1. Si₂N₂O on (001)-oriented Si, Si atom (bonded to 4 N at 1.69 to 1.89 Å; 2.8 Å from the defect's centre; 0.9 Å into the amorphous Si2N2O from the interface) at an N vacancy (charge +1; 3.2 Å into the amorphous Si2N2O from the interface) in a stack: PBEsol ΔSCF on HSE06 geometries (remark: atoms' shifts narrowly missed their lab check; one small model of the interface; the frozen core made Si's shifts 12% too large in test molecules; includes this model's interface dipole) Si 2p core-level binding-energy shift ΔEB from the average peak position inside the pristine silicon 2.88 eV, Si 2p initial-state shift with respect to the average binding energy in the interior of the silicon without the defect 1.76 eV, Si 2p BE shift due to core-hole screening, relative to the mean line inside the Si in the absence of the defect 1.12 eV
2. Cl-substituted α-quartz SiO₂(0001) (9.7 geminal silanols nm⁻² before, 0.7 nm⁻² OH → Cl), recoil ejection of SiCl(OH) from the surface, kick along the outward normal to the group SiCl(OH) as a whole, which has 2 Si-O bonds to the surface and whose Si lies 1.60 Å below the highest atom, 1.44 nm² cell at 0 K, one trajectory after a recoil of 21.83 eV, the departing fragment being the kicked atoms with any ligands that hung on them, less any that have broken away: r2SCAN molecular dynamics elevation gain of the departing fragment at 7.49 fs 0.53 angstrom, elevation gain of the departing fragment at 15.15 fs 1.02 angstrom, elevation gain of the departing fragment at 24.83 fs 1.54 angstrom, elevation gain of the departing fragment at 35.63 fs 2.01 angstrom, elevation gain of the departing fragment at 50.92 fs 2.51 angstrom, elevation gain of the departing fragment at 68.92 fs 3.01 angstrom
3. a single Sn adatom on Pd(111): transition-state theory on r2SCAN+rVV10 with PBEsol's prefactor (remark: this method missed its lab check on barriers; the slab's magnetism may be an artefact; only a scale, as the barrier is under 3 kT) k_hop per path along the easiest direction (T = 400 °C) 1.6e+11 s⁻¹
4. amorphous InGaZnO₄ slab, bare before 3.4 HBr per nm² were added, recoil ejection of Br from the surface, kick along the outward normal to the Br atom, which has 1 Br-In bond to the surface and is outermost, 1.16 nm² cell at 0 K: r2SCAN+rVV10 on r2SCAN geometries (remark: not checked against measurements; a learned potential made the glass) frozen-geometry removal energy E_rem of neutral Br 3.90 eV